Simulation summary

We ran HSE06-D3(BJ)//r2SCAN+rVV10 with a ωB97M-V cluster correction on the reaction GeH3Cl(g) → GeH3* + Cl* (dissociative adsorption) at the two atoms of one dimer (bare Si and bare Si) on silicon (001)-2x1 passivated with chlorine except at the sites involved (2.36 nm² cell) (remark: r2SCAN+rVV10 missed its lab check on barriers) and found that its activation energy from the adsorbed state is 0.27 eV, its relative energy of the TS (separated reactants = 0) is -0.75 eV and its reverse barrier is 2.15 eV.